PBE gives ordered Sn0.5Ge0.25Si0.25 [Cm] an average distance between Sn and its 4 nearest neighbours of 2.659 angstrom.
LDA+U predicts that neutral interstitial copper in scheelite-type AgReO4 (24 atoms per supercell) has a calculated widest DOS gap near the Fermi level EF of 1.518 eV and a calculated energy separation between the highest filled and lowest empty states of 0.000 eV.